Calculated properties

An ordered monolayer of the carboxylic acid C7HF5O2 (R-COOH → RCOO* + H*, R = pentafluorophenyl, H* on a surface anion) on bare (0001) surface of α-Al2O3 (grafting density 2.04 molecules/nm², 2 per simulation cell) was studied in rev-vdW-DF2 (remark: this kind of calculation missed its lab check; such changes were mostly too negative; a surface atom has sunk, which raises the work function, and another form may be as low), where its coating-induced work function change Δφ from the vacuum level shift under flat-band conditions equals 0.19 eV.
Within rev-vdW-DF2//r2SCAN+rVV10, SiH2I2 on GaN(0001) terminated by a 3:1 mix of NH2 and NH3 on the top Ga atoms (non-dissociative adsorption, θ = 0.95 nm⁻²) (remark: not checked against measurements; the slab has an unscreened polarization field) is found to have an adsorption energy, defined as E(adsorbate/surface) − E(surface) − E(free adsorbate) of -0.40 eV.
Vacancy-assisted Li migration in hexagonal osmium (Os) in P63/mmc (on the Os sublattice, in a pair with one Os vacancy) was studied in RPBE on r2SCAN geometries (remark: not checked against measurements), where its 3D migration barrier equals 2.63 eV, its energy of the highest solute–vacancy exchange transition state above the lowest-energy solute–vacancy pair equals 0.73 eV and its solute–vacancy binding enthalpy at 0 K (positive when the pair is bound) equals 0.20 eV.
Within r2SCAN+rVV10, an N atom (in CH6AlN2; bonded to 2 H and N; accepting an H bond from N) of the adsorbed product of the step N-AlMe2* + N2H4 → N-AlMe(NHNH2)* + CH4 (earlier: AlMe3 monomer binds at N-H and loses Me as CH4) on NH2/H-terminated AlN(10-10) (one NH2 on each top-layer Al, one H on each top-layer N) (coverage = 1.08/nm2) (remark: the product may have lower forms) is found to have a bond distance R(N–H) of 1.02 angstrom, a bond length d(N-N) of 1.45 angstrom, a H···A hydrogen-bond length (accepted from N) of 2.38 angstrom and a height above the topmost non-hydrogen atom of the adsorbate-free surface of 2.3 angstrom.
the gas-phase ion-pair formation e⁻ + ScCl2(OSiMe3) → ScCl(OSiMe3)⁺ (rearranged) + Cl⁻ + e⁻ was studied in ωB97M-V//ωB97X-D3(BJ) (remark: not checked against measurements), where its thermodynamic threshold energy at 0 K equals 7.74 eV.
Within r2SCAN+rVV10//rev-vdW-DF2, HCO on CO/Ir(111) at a precoverage of 7.8 CO/nm² (lateral cell area: 1.03 nm²) (remark: the same calculation in rev-vdW-DF2 missed its lab check on clean surfaces; the layer rearranges into a higher form than its reference, and a lower one may exist) is found to have an E_f [CH4(g)/H2O(g)/H2(g) reference] of 1.49 eV and a change in adsorbate binding energy from the clean surface (positive = weakened, negative = strengthened) of 0.30 eV.
adsorbed H atom on the Si-terminated (011) surface of IrSi (cell axes b < a < c) carrying 10.2 preadsorbed P per nm² (lateral cell area: 1.57 nm²) was studied in RPBE//rev-vdW-DF2 (remark: the same calculation in rev-vdW-DF2 missed its lab check on clean surfaces; the surface itself rearranges), where its formation energy w.r.t. H2 gas equals 0.00 eV and its change in adsorbate binding energy from the clean surface (positive = weakened, negative = strengthened) equals 0.23 eV.
a free-standing ZrO2 slab (parent phase: polar orthorhombic Pca21, orientation: (011), cation layers: 8) (polar c axis, 1×2 supercell, 1 F⁻ adsorbed on the positive surface and as many O replaced by F on the negative surface per 76 Å² cell) was studied in one-shot HSE06 on r2SCAN+rVV10 orbitals and geometries (remark: not checked against measurements; it may have no barrier to the lower form; only metastable; the k-mesh can miss a band edge), where its E_ea (positively polarised face) equals 2.61 eV.
Intact adsorbed CoCp(CO)2 on a-InGaZnO4 functionalized with OH at 6.9 groups/nm² (coverage = 0.86/nm2) was studied in r2SCAN on r2SCAN+rVV10 geometries (remark: one small patch, and a learned potential made the glass; the surface is metastable, as it has a lower form), where its change in vacuum level on adsorption (after minus before) equals -0.59 eV.
An O atom (of a hydroxyl; neighbours In at 2.18 Å (which has 6 O), In at 2.29 Å (6 O), In at 2.56 Å (6 O); H at 0.975 Å; 0.97 Å from the defect) at interstitial H (charge +1; as a hydroxyl; nearest metals Zn at 2.5 Å, In at 2.6 Å, In at 2.7 Å, In at 2.9 Å and In at 3.1 Å) in amorphous indium zinc oxide with an atomic In:Zn ratio of 5:1 (broadening = 1 eV, energy calibrated to expt. ZnO peak) was studied in LAK with a full core hole on r2SCAN geometries (remark: such values missed their lab check; a learned potential made the glass), where its O K-edge absorption threshold (taken at a cross-section of 0.25 Mb) equals 533.46 eV, its centre of gravity of the oxygen K-edge X-ray absorption spectrum over 528–548 eV equals 539.32 eV, its oxygen K-edge absorption peak energy (1st of 3 peaks) equals 535.0 eV, its hν at the 2nd of 3 O K-edge absorption maxima equals 538.0 eV and its O K-edge photoabsorption peak location (no. 3 of 3) equals 544.8 eV.
Within r2SCAN+rVV10, a gain peak (mostly the C-H stretch of CH2 bonded to C and N) in the infrared difference spectrum (after less before, reacting groups only, field normal to the surface, 20 cm-1 line width) of the step Hf(NEtMe)4 → Hf(NEtMe)3* + NEtMe* on clean Si(100)-p(2×2) with buckled dimers (A_cell = 1.2 nm²) (remark: the product may have lower forms) is found to have an ω_harm of 2928 cm^-1.
Within r2SCAN+rVV10, a shorted capacitor of polar (Pca21) ZrO2 (001) between W(110) electrodes (8 cation planes thick, bcc W strained to fit the film, abrupt single-domain model, polarization counted from cubic fluorite, with 1 O added for each outermost cation at its top interface, polarized away from the top interface, planes counted from the interface that the polarization points away from) (remark: not checked against measurements) is found to have a cation–anion polar displacement along the film normal in cation plane 7 of 0.30 angstrom.
A C atom (bonded to 3 H and C; one of 8 alike) of intact adsorbed Hf(OiPr)4 on hydroxylated m-HfO2(-111) with terminal and bridging OH coverages of 2.3 and 2.3 nm⁻² (coverage = 0.57/nm2) was studied in PBEsol ΔSCF on r2SCAN+rVV10 geometries (remark: its lab check passed, but had no case like this), where its C 1s binding energy (referenced to the vacuum level of the adsorbate-free surface, calibrated to one measured line) equals 289.49 eV.
chlorine substituting for oxygen in amorphous gallium zinc oxide with Ga:Zn = 2:1 (at an O site with original Ga–O bond lengths of 1.86, 1.92 and 2.02 Å) was studied in HSE06 (relaxed in HSE06) (remark: a learned potential made the glass; not checked against measurements; one site in one model), where its Fermi level, counted upwards from the conduction band minimum, at which the ion takes two electrons and parts into a neutral O vacancy and a distant ion (charge +1) equals 0.64 eV.
An O atom (bonded to 2 In and 2 Zn; 3.81 Å from the defect) at interstitial H (charge -1; as H on metal; nearest metals Zn at 1.6 Å, In at 1.9 Å, Zn at 2.1 Å, Zn at 2.6 Å and Zn at 3.2 Å) in amorphous indium zinc oxide with an atomic In:Zn ratio of 1:2 was studied in r²SCAN (remark: such values missed their lab check; a learned potential made the glass; usually not the lowest form at this charge), where its ¹⁷O quadrupole coupling constant (C_Q) equals -2.39 MHz and its electric-field-gradient (EFG) asymmetry η equals 0.44.
Within r²SCAN, an O atom (bonded to 3 In; to 3 In and 1 Zn without the defect; 3.31 Å from the defect) at an O vacancy (charge +2; the missing O was bonded to 3 In and 1 Zn; nearest metals Zn at 2.1 Å, In at 2.2 Å, In at 2.4 Å, In at 2.6 Å and In at 3.5 Å) in amorphous In-Ga-Zn-O (In:Ga:Zn = 2:1:3) (remark: not checked against measurements; a learned potential made the glass; includes a lasting rearrangement of the glass; without the cell's charged background, about 0.2 eV higher per unit of positive charge; with the core hole its sign may differ) is found to have an initial-state O 1s core-level binding energy shift relative to the O average in the defect-free film of -0.57 eV and an initial-state O 1s core-level binding energy shift relative to the same atom in the defect-free structure of -0.08 eV.
Within HSE, an O vacancy holding two H in amorphous Ga-Zn oxide (Ga:Zn = 1:5) (mean value over the sites) (remark: a learned potential made the glass; not checked against measurements) is found to have an energy change per H on filling the vacancy from H2 gas (negative if energy is released), charge state 0 when empty and 0 when filled, E_F = E_C of -0.10 eV and an energy change per H on filling the vacancy from H2 gas (negative if energy is released), charge state +2 when empty and 0 when filled, E_F = E_C of -0.53 eV.
hexagonal tantalum disilicide (TaSi2) in P6222 (C40 phase, pure shear stress on the (11-20) plane in the [0001] direction) was studied in r²SCAN, where its strain normal to the shear plane at 22.8% shear strain equals 0.3 % and its strain normal to the shear plane at 24.5% shear strain equals -0.4 %.
Within HSE, H at an O vacancy near the interface of Al-doped HfO2/SiO2 on Si(001) (0.5 Å into the amorphous SiO2 from interface 2, the first interface of SiO2 with HfO2) (remark: one site in one model) is found to have an integrated spin density in charge state +1 of 0.00 μ_B, a shortest bond length of the H atom, to Si, charge state +1 of 1.468 angstrom and an atomic charge of H in the intrinsic atomic orbital basis, charge state +1 of -0.18 e.
A Ga atom (bonded to 4 O; 3.62 Å from the defect) at an O vacancy holding two H (charge 0; as two H on metals; the missing O was bonded to 3 Ga; nearest metals Ga at 1.9 Å, Ga at 1.9 Å, Ga at 2.1 Å, Ga at 3.1 Å and Ga at 3.6 Å) in amorphous indium gallium oxide with an atomic In:Ga ratio of 1:5 was studied in HSE06 on r2SCAN geometries (remark: such values missed their lab check; a learned potential made the glass), where its C_Q (e²qQ/h) of ⁷¹Ga equals -19.6 MHz.
The Ga–Sb complex (Ga_Sn–Sb_Sn) in rutile stannic oxide (charge +1, spin 1/2, about Cs symmetry, nucleus: Ga with 6 O at 1.96 to 2.16 Å, part of the defect, 2.16 Å from the atom with the most spin) was studied in r2SCAN on HSE06 geometries, where its ⁶⁹Ga quadrupole coupling constant equals 19.3 MHz and its Voronoi spin population of the atom equals -0.008 electrons.
Within r²SCAN, an extra In atom in amorphous SiOₓ with x = 1.75 (total charge +1, sample mean over the set of cells) (remark: the glass is a bond-switching model) is found to have a net spin moment at the start of migration of 0.0 μ_B, a shortest interatomic distance to In in the initial state of migration of 2.81 angstrom and a deformation energy of the glass, initial site of the hop of 0.23 eV.
Within PBEsol ΔSCF on r2SCAN+rVV10 geometries, a Si atom (bonded to 3 C and N; one of 2 alike) of intact adsorbed SiMe3(NHSiMe3) on uncovered (100) face of Si0.5Ge0.5, reconstructed into asymmetric dimers with primitive (2×2) periodicity (coverage = 0.82/nm2) (remark: not checked against measurements; one random arrangement of the alloy) is found to have a Si 2p3/2 BE shift relative to Si bonded to N and 3 C in gaseous SiMe3(NHSiMe3) of 0.52 eV.
Within HSE06 on r2SCAN geometries, an In atom (bonded to 6 O; to 5 O without the defect; 2.63 Å from the defect) at interstitial H (charge -1; as a hydroxyl; nearest metals Zn at 2.3 Å, Zn at 2.3 Å, Zn at 2.6 Å, In at 2.6 Å and In at 2.6 Å) in amorphous indium zinc oxide with an atomic In:Zn ratio of 1:5 (remark: such values missed their lab check, which had only other elements; a learned potential made the glass; metals trap two of the electrons, and in HSE06 such forms are almost never as stable as charge +1) is found to have a ¹¹⁵In quadrupolar coupling constant C_Q of 125 MHz.
Within r2SCAN+rVV10//rev-vdW-DF2, the reaction RhCl3* + Si* → RhCl2* + SiCl* on Si-terminated MnP-type RhSi(011) (axes b < a < c) precovered with 12.6 Si per nm² (lateral cell area: 1.58 nm²) (remark: the same calculation in rev-vdW-DF2 missed its lab check on clean surfaces' barriers; the barrier may be too high, as the path starts above the reactants' lowest state; the surface itself rearranges; the layer rearranges into a higher form than its reference, and a lower one may exist; the search may have missed a lower arrangement of the layer; the clean surface's value is doubtful; further bonds break past the saddle) is found to have a transition-state destabilization relative to the clean surface, both energies referenced to the gas (positive = less stable) of 1.10 eV.
Si2H6(ads) → SiH3SiH2(ads) + H(ads) on MoSi2(112) (tetragonal, Si termination, F precoverage 16.9 nm⁻²) (lateral cell area: 1.24 nm²) was studied in harmonic transition-state theory on r2SCAN+rVV10//rev-vdW-DF2 (remark: the same calculation in rev-vdW-DF2 missed its lab check on clean surfaces' barriers; the surface itself rearranges; the layer has a lower arrangement that the search missed; the layer rearranges into a higher form than its reference, and a lower one may exist; may include a further rebuilding of the surface), where its decadic logarithm of the forward rate coefficient in s⁻¹ at 200 °C equals -0.3, its decadic logarithm of the forward rate coefficient in s⁻¹ at 300 °C equals 1.8 and its decadic logarithm of the forward rate coefficient in s⁻¹ at 400 °C equals 3.2.
Er-substituted Pbca HfO2 (antipolar orthorhombic), Er/(all cations) = 6.25%, compensating O vacancy site fraction = 1.56% (film constrained in plane to the (111) net of the polar phase, biaxially strained by -2%, own lowest-energy orientation, alloy modeled by one Hf30Er2O63 SQS) was studied in r2SCAN+rVV10 (remark: not checked against measurements), where its shortest lattice parameter of the pseudocubic cell equals 4.992 angstrom, its intermediate pseudocubic lattice constant equals 5.034 angstrom and its max(a_pc, b_pc, c_pc) equals 5.185 angstrom.
Within optB88-vdW//rev-vdW-DF2, SiH4 adsorbed on a CoSi2(111) slab, Si-terminated and precovered with 3.4 EtCp per nm² (lateral cell area: 1.49 nm²) (remark: the same calculation in rev-vdW-DF2 missed its lab check on clean surfaces; the layer has a lower arrangement that the search missed) is found to have an energy of adsorption (negative = exothermic) of -0.34 eV.
Within DD-r2SCAN, a Sb atom occupying a Cd lattice site in cubic cadmium(II) telluride (spin-polarized, total moment 0 μB at charge state +1 and 1 μB at charge state 0) (remark: other motions may carry the capture; one vibration describes it poorly; from an extrapolated curve; such barriers missed their lab check, and real ones can be far lower) is found to have a Marcus barrier for hole capture in charge state 0 of 0.13 eV.
Sc on C's site in Si2CN4 in Aea2 was studied in DD-RSH-CAM (remark: this charge state isn't settled), where its d_min(Sc–N), q = +3 equals 2.04 angstrom, its off-centre displacement of the Sc atom at charge +3 equals 2.65 angstrom, its d_min(Sc–N), q = +1 equals 1.97 angstrom, its off-centre displacement of the Sc atom at charge +1 equals 1.62 angstrom, its d_min(Sc–N), q = 0 equals 1.81 angstrom and its off-centre displacement of the Sc atom at charge 0 equals 1.50 angstrom.
Within rev-vdW-DF2 on r2SCAN+rVV10 geometries, one H2O molecule in glassy As2Se3 (at the bottleneck in one periodic cell, closest contact 2.32 Å between H of the gas and Se of the glass, opening centred 1.99 Å from the nearest atom of the undisturbed structure) (remark: not checked against measurements; a learned potential made the glass; one of the path's saddles is unconfirmed, so the barrier may be too low; a lower path may be missing) is found to have an E_a for permeation (highest transition state on the easiest route through the glass vs. the free gas) of 0.26 eV and an E_a for diffusion (highest transition state on the easiest route through the glass vs. the most stable site) of 0.80 eV.
Within HISS, Ge on Si's site near the interface of pseudomorphic Si0.75Ge0.25 on Si(001) (7.5 Å into the Si from interface 1, at a site bonded to 4 Si) (remark: one site in one model; shallow levels aren't counted) is found to have a stable charge state across the Si0.75Ge0.25 band gap of 0.00 e.